[HSE06] InGaZnO4 (space group P2/m), vacancy of In next to a vacancy of O, Ga and Zn ordered in rows, charge 0, spin 1/2, on the In site with 6 O at a mean 2.19 Å and the O site with 3 In and 1 Zn at a mean 2.12 Å, about Cs symmetry, nucleus: In with 6 O at 2.15 to 2.21 Å, 3.82 Å from the atom with the most spin (remark: the isotropic part lacks core polarization): isotropic part of the ¹¹⁵In hyperfine interaction = -2.15 MHz, ¹¹⁵In anisotropic HF coupling A_aniso (A∥ = A_iso + 2A_aniso) = 0.39 MHz